Calculated properties

Within PBE force theorem, mean field, La2Co15Br2 (P-3) (transition: Curie) is found to have a mean-field Curie temperature from the magnetic force theorem of 1449 K.

Within r²SCAN, Ta3Co5B2 (P4/mbm) is found to have a calculated band gap Eg of 0.00 eV.

the cobalt silicide Co3Si (P6_3/mmc, no. 194) was studied in r²SCAN, where its E_form equals -0.14 eV atom⁻¹.

Sr(OH)2 (Pnma, no. 62) was studied in HSE, where its calculated direct band gap equals 6.08 eV.

Within r²SCAN, the sodium manganese gallium oxide NaMn2GaO4 (I-4, no. 82) is found to have a net spin moment of 0.00 μB per atom.

the manganese chloride MnCl (Cmcm, no. 63) was studied in r2SCAN+U+rVV10, where its mean atomic volume equals 21.0 Å³ per atom.

the Ti-Mn-Be compound TiMn2Be (Fm-3m, no. 225) was studied in r²SCAN, where its misfit strain ε on the GaAs(111) substrate (optimal simple match with symmetry preserved) equals 2.4 %.

K6CrMoO7F4 (P3m1, no. 156) was studied in DD-r2SCANH with spin-orbit coupling, where its difference between the lowest direct and fundamental band gaps (E_dir − Eg) in DD-r2SCANH equals 0.00 eV.

the Mn-Ni-Zn compound MnNiZn (I4mm, no. 107) was studied in r²SCAN, where its E_form equals -0.21 eV atom⁻¹.

Within HSE, YZnPO (P63mc) is found to have a calculated band gap Eg of 1.76 eV.

FeCrO3 (R32) was studied in r2SCAN+U, where its maximum local moment m_max equals 3.92 Bohr magnetons, its net magnetization equals 0.00 T and its E(lowest non-FM order) − E(FM) equals -125 meV per magnetic atom.

the copper nickel oxide CuNi3O4 (Pm-3m, no. 221) was studied in r²SCAN, where its volumetric mass density equals 6.96 g/cc, its energy above the convex hull of competing phases equals 46 meV per atom, its cohesive energy (E_coh) equals 4.67 eV atom⁻¹ and its D(EF) equals 0.19 per eV per atom.

BaMgGeO4 (I-4, no. 82) was studied in r²SCAN, where its high-frequency relative permittivity equals 2.91, its lowest optical phonon frequency ω_opt(Γ) equals 117 cm-1 and its highest Γ-point phonon frequency including LO–TO splitting equals 830 cm-1.

Within r²SCAN, Mn3Ni4Ga (P4/mmm) is found to have a volumetric mass density of 7.95 g/cc, an energy above the convex hull of competing phases of 19 meV per atom, a cohesive energy (E_coh) of 4.21 eV atom⁻¹ and a D(EF) of 0.37 per eV per atom.

Within r²SCAN, the potassium lithium fluoride KLi2F3 (Immm, no. 71) is found to have a mean atomic volume of 11.4 Å³ per atom.

Sr3MoON3F (R3m, no. 160) was studied in r²SCAN, where its net spin moment equals 0.00 μB per atom.

Within r²SCAN, the cerium iron boride Ce4Fe3B6 (R-3m, no. 166) is found to have a misfit strain for the best simple symmetry-preserving match to Ni(111) of 6.6 %.

the Cr-Fe-Sn compound Cr3Fe2Sn3 (P6_3/mmc, no. 194) was studied in GGA-PBE, where its maximum local moment m_max equals 2.77 Bohr magnetons, its net magnetization equals 0.00 T, its magnitude of the spin polarization at the Fermi level equals 0.0 % and its E(lowest non-FM order) − E(FM) equals -272 meV per magnetic atom.

the Mn-Ni-Sn compound Mn7NiSn (P3m1, no. 156) was studied in r²SCAN, where its misfit strain for the best simple symmetry-preserving match to Co(0001) equals 2.2 %.

K6MoPO6F5 (P3m1) was studied in r²SCAN, where its net spin moment equals 0.00 μB per atom.

LiCl (P63mc) was studied in r²SCAN, where its anodic limit vs. Li equals 4.14 V, its reduction potential vs. Li equals 0.00 V, its first-step Li extraction capacity equals 632 mAh/g and its theoretical Li capacity of the first reduction plateau equals 0 mAh/g.

the cesium lithium chloride CsLi2Cl3 (Immm, no. 71) was studied in r²SCAN, where its mean atomic volume equals 24.3 Å³ per atom.

Within r2SCAN+U, the chromium tungsten oxide Cr3WO6 (R-3, no. 148) is found to have a maximum local moment m_max of 2.42 Bohr magnetons, a net magnetization of 0.00 T and an E(lowest non-FM order) − E(FM) of -232 meV per magnetic atom.

Within GGA-PBE, the Ni-Mn-Al compound Ni2MnAl (Fm-3m, no. 225) is found to have a mean atomic volume of 12.1 Å³ per atom.